{"formula": "Ga₂O₃ (amorphous)", "case": "Ga atom (bonded to 5 O; 2.94 Å from the defect) at an O vacancy holding one H (charge +1; as H on metal; the missing O was bonded to 3 Ga; nearest metals Ga at 1.9 Å, Ga at 2.2 Å, Ga at 2.6 Å, Ga at 2.7 Å and Ga at 2.9 Å)", "xc": "HSE06 on r2SCAN geometries", "remark": "such values missed their lab check; a learned potential made the glass", "quadrupole coupling C_Q of ⁷¹Ga [MHz]": 17.3}
{"formula": "wurtzite InN", "sg": "P6₃mc, no. 186", "case": "silicon at the nitrogen position", "xc": "HSE06 + a hydrogenic model with r2SCAN's band mass", "remark": "an unsure finite-size correction; this method missed its lab check", "transition level above valence band (+3/+2) [eV]": 0.63, "transition level below conduction band (+3/+2) [eV]": 0.05, "transition level above valence band (+2/+1) [eV]": 0.66, "transition level below conduction band (+2/+1) [eV]": 0.02, "transition level above valence band (+1/0) [eV]": 0.68, "transition level below conduction band (+1/0) [eV]": 0.00}
{"formula": "bare diamond(100) with symmetric dimers (2×1)", "case": "etch step CF4(g) → CF3 (on 1 C) + F (on 1 C) (CF4 breaking its C-F bond), lateral cell size: 1.01 nm²", "xc": "RPBE//r2SCAN+rVV10", "remark": "not checked against measurements; its electronic state is in doubt; r2SCAN+rVV10's magnetism here may be an artefact", "activation barrier (from the adsorbed state) [eV]": 1.97, "transition-state energy (relative to the separated reactants) [eV]": 2.12, "reverse barrier [eV]": 3.08, "overall barrier (largest rise from any state to a later one) [eV]": 2.12}
{"formula": "•As≡Ga3 dangling bond with an added F, near the interface of HfO₂ on GaAs(110)", "case": "GaAs side of interface 2, the lower (110) face of GaAs against HfO₂, 1.1 Å in", "xc": "DFT-r2SCAN", "remark": "one site in one model; shallow levels aren't counted; a lower structure may be missing; the passivant doesn't stay bonded at the defect; the defect moves or rebonds away from this site; its depth differs with its charge", "stable charge with the Fermi level at the VBM of GaAs [e]": -1, "stable charge with the Fermi level at the CBM of GaAs [e]": -2}
{"formula": "single In adatom on bare CoSi2(111), ending in a Si-Co-Si trilayer", "xc": "RPBE", "remark": "the same calculation in r2SCAN+rVV10 missed its lab check on barriers; the saddle is unconfirmed", "hopping diffusion barrier in the easiest direction [eV]": 0.341}
{"formula": "vacancy-compensated HfO₂:La (space group P42/nmc, 6.25 at.% La on a cation basis, 1.56% of O sites empty, dopants successively filling neighboring cation planes ⊥ b of the polar phase)", "case": "no applied stress or strain, modeled with a Hf₃₀La₂O₆₃ cell", "xc": "DFT-HSE06", "remark": "not checked against measurements; the tetragonal cell is distorted, and is tetragonal only on average", "shortest edge of the pseudocubic cell [Å]": 5.121, "middle edge of the pseudocubic cell [Å]": 5.137, "longest edge of the pseudocubic cell [Å]": 5.164}
{"formula": "bare monoclinic HfO2(001)", "case": "F atom (in C5HF6O2; bonded to C; F-C 1.35 Å; one of 3 alike) of reacted hexafluoroacetylacetone (enol) (split into C5HF6O2 (on Hf and O) and H (on O)), coverage 0.95 per nm²", "xc": "r2SCAN on r2SCAN+rVV10 geometries", "remark": "the surface is metastable, as it has a lower form; other products may be lower", "Bader charge of F (ground state) [e]": -0.66, "Bader charge of F (with the core hole, counting its charge) [e]": 0.07, "adsorbate's gain of Bader electrons with the core hole (which overstates the charge transfer)": 0.15, "range of the initial-state F 1s shifts over the like atoms (highest less lowest) [eV]": 0.17}
{"formula": "heavily doped CdTe (F-43m) with 3.12% substitution of Cd by Al ([Al] = 4.5×10²⁰ cm⁻³)", "case": "ordered doping with neutral centers, lattice parameters constrained to undoped r2SCAN+rVV10 values, excluding spin-orbit coupling", "xc": "DFT-r2SCAN", "remark": "not checked against measurements", "shift of the valence band edge on doping (aligned at the host's cores) [eV]": -0.059, "spectral weight kept by the valence band edge [%]": 97, "share of the valence band edge on Al [%]": 0.1, "shift of the conduction band edge on doping (aligned at the host's cores) [eV]": -0.080, "spectral weight kept by the conduction band edge [%]": 98, "share of the conduction band edge on Al [%]": 2.3}